DFT results

compound  symmetry  system  method  lattice constant a [Å]  lattice constant b [Å]  lattice constant c [Å]  density [g/cm³]  mean distance to the nearest neighbour [Å]  shortest distance from Si to its first shell of neighbours [Å]
ordered Sn$_{0.5}$Si$_{0.5}$O$_{2}$  C2, monoclinic  (100) in-plane biaxial strain of +1.5%  DFT-PBE  5.305  9.570  9.137  3.019  1.710  1.624